Calculated properties

* orthorhombic Ga3AlP3Sb (Pmm2), neutral antisite Al on the Sb sublattice (Al_Sb), supercell size: 32 atoms: HSE06 (remark: doubtful) net spin moment of the cell 0.000 μB
* tetragonal Ir4CoAl5 (P4/mmm): PBEsol+SOC net magnetic moment 0.01 μB/atom
* (001)-oriented tetragonal In3Ga2Te5 surface (I4/mmm), 15.0 Å thick film: HSE06 density of states within about 0.2 eV of the Fermi level 0.384 states/eV per atom
* tetragonal Zr4TiZn5 (P4/mmm): HSE06 calculated band gap 0.00 eV
* monoclinic AuAgS4 (P2/c), P-on-S substitution (P_S) (site 1 of 2), 1 in every 16 substituted: PBEsol substitution energy 0.53 eV
* orthorhombic V2O5 (Fdd2), neutral vacancy on the O sublattice (v_O) (site 2 of 3), supercell of 28 atoms, under oxygen-rich conditions: WC (remark: doubtful: it includes the strain energy of another functional's geometry) formation energy 5.25 eV
* NaSO4 (P-1): HSE06 calculated band gap 6.81 eV
* (110)-oriented tetragonal Hf5TaFe4 surface (P4/mmm), 6.6 Å thick film: HSE06 density of states within about 0.2 eV of the Fermi level 0.471 states/eV per atom, spin polarisation near the Fermi level 4.42 %, largest spin moment on one atom 2.577 μB
* (10-10)-oriented hexagonal VGaO3 surface (P6_3/mmc), 10.9 Å thick film: PBEsol (remark: doubtful: this method may have relaxed the cell to another structure than the given one) work function 5.05 eV
* monoclinic YAgAl2 (C2/m): rev-vdW-DF2 density of states within about 0.4 eV of the Fermi level 0.521 states/eV per atom
* rhombohedral Ag3NO3Se (R3c), As-on-N substitution (As_N), 1 in every 4 substituted: LDA (remark: doubtful: it includes the strain energy of another functional's geometry) substitution energy -0.67 eV
* Sn3Si11 (I-4m2), neutral Si vacancy (site 6 of 6), 28-atom cell: HSE06 calculated gap between filled and empty levels 0.000 eV